Task: estimate the PBEsol result for Co4 Fe3 Pt3 in P3m1, no. 156.
Answer: net spin moment 1.6 Bohr magnetons per atom

Q: What does HSE06 give for Cu1 O7 S2 in P-1, no. 2?
A: The largest single-site spin moment (m_max) is 0.821 Bohr magnetons.

Task: estimate the PBEsol result for Pb2MgZnSe4 in Pmmm.
Answer: heat of formation -0.5 eV/atom

Task: estimate the GAM result for Hg3Zn3SSe5 in P3m1 (+2.4% biaxial strain in the (0001) plane).
Answer: energy relative to the unstrained structure 6.890 meV per atom and average of the two in-plane principal stresses (tension taken as positive) 1.709 GPa

Task: estimate the WC result for InAl3As3P in Amm2.
Answer: median optical excitation energy 4.115 eV

Q: What does WC give for Co2 Ni3 Pt1 in P3m1, no. 156 ((0001)-plane biaxial strain: -2.4%)?
A: The volume is 11 Å³ per atom.

Task: estimate the PBEsol result for Hf1 La2 O2 in I4/mmm, no. 139.
Answer: volume 24 Å³ per atom

Task: estimate the r2SCAN result for Ag3 Ni1 in I4/mmm, no. 139 (remark: doubtful).
Answer: nearest-neighbor distance averaged over all atoms 2.791 Å and average distance from the Ag site to its 12 nearest neighbors 2.800 Å

Q: What does GW (G0W0 from HSE06) give for C3H5AuClN in P21/m (at 0.5 GPa)?
A: The theoretical direct band gap is 6.052 eV.

Task: estimate the PET-MAD-S 1.6+D3(BJ) (machine-learned potential) result for zircon LuVO4.
Answer: polycrystalline shear modulus in the Voigt-Reuss-Hill approximation 55.02 GPa, E_VRH 146.1 GPa, C11 262.3 GPa, C12 56.67 GPa, C13 83.36 GPa and C33 307.4 GPa

Task: estimate the rVV10 result for H16 O4 P2 Sn6 in P-1, no. 2.
Answer: reciprocal of the direction-averaged inverse hole effective mass 1.427 m_e, polycrystalline shear modulus in the Voigt-Reuss-Hill approximation 4.02 GPa, E_VRH 10.87 GPa and Poisson's ratio (Voigt–Reuss–Hill average) 0.350

Q: What does LDA give for Co3 Mo1 W2 in Pmm2, no. 25 (pressure: 6 GPa)?
A: The density of states N(E) averaged over approximately E_F ± 0.2 eV is 1.123 states/eV per atom.

Q: What does r2SCAN+D3(BJ)-ATM give for C16H14IN3S2 in P1 (at 3 GPa)?
A: The volume is 10 Å³ per atom.

Q: What does r2SCAN give for Co7 In1 in Fm-3m, no. 225 (pressure: 5 GPa)?
A: The density of states N(E) averaged over approximately E_F ± 0.2 eV is 0.787 states/eV per atom, the spin polarization ratio near the Fermi energy is -66.63 % and the largest single-site spin moment (m_max) is 1.938 Bohr magnetons.

Task: estimate the HISS result for Cu3 Pt3 Rh2 in C222, no. 21 (lattice parameters set to Rh2Ir3Pt3 values).
Answer: density of states N(E) averaged over approximately E_F ± 0.2 eV 0.594 states/eV per atom

Task: estimate the PBEsol result for AuCu3-type UPb3 in Pm-3m, no. 221.
Answer: bulk modulus 66 GPa

Q: What does r2SCAN+D3(BJ) give for Ga3 In1 P2 Sb2 in Cmm2, no. 35 (lattice parameters set to InAl3P2Sb2 values)?
A: The theoretical direct band gap is 0.152 eV.

Task: estimate the LDA result for Au1 Cl3 in P2_1/c, no. 14 (pressure: 8 GPa).
Answer: CBM effective mass 1.58 m_e

Q: What does PBEsol give for Ga1 S4 Sb3 Te2 in Cm, no. 8 (lattice parameters set to In3GaS4Te2 values)?
A: The density of states N(E) averaged over approximately E_F ± 0.2 eV is 0.154 states/eV per atom.

Q: What does PBEsol give for Cd3 Se1 Te2 in Immm, no. 71?
A: The volume is 26 Å³ per atom.

Task: estimate the PBEsol+DMFT result for Cu1 F6 Ti1 in Immm, no. 71 (lattice parameters set to CuZrF6 values).
Answer: largest persistent d-electron local moment in the paramagnet 0.969 Bohr magnetons and largest instantaneous d-electron local moment 0.988 Bohr magnetons

Task: estimate the PBE0 result for zinc-blende CdS in F-43m, no. 216 (+3% [110] uniaxial strain, lateral dimensions fixed).
Answer: theoretical E_gap 2.5 eV
Experiment gives unstrained CdS (sphalerite, F-43m) a band gap of 2.4 eV.

Task: estimate the r2SCAN+SOC result for Ta3 Ti2 W3 in Immm, no. 71 (under uniaxial strain of +0.8% in the [001] direction).
Answer: density of states N(E) averaged over approximately E_F ± 0.2 eV 0.976 states/eV per atom

Task: estimate the BEEF-vdW result for Lu3 Ru4 Zr1 in C2/m, no. 12.
Answer: theoretical E_gap 0.0 eV